Simulation summary

Calculations on LiOCN (R3m) with r²SCAN yield an ε_inf of 2.45, a frequency of the softest optical mode at the Brillouin-zone center of 84 1/cm and a wavenumber of the highest vibrational mode at the Brillouin zone center with TO–LO splitting of 2368 1/cm.
With r2SCAN+D4, we obtain for AgCuTeBr6 (R3) a magnetization M of 0.00 μB per atom.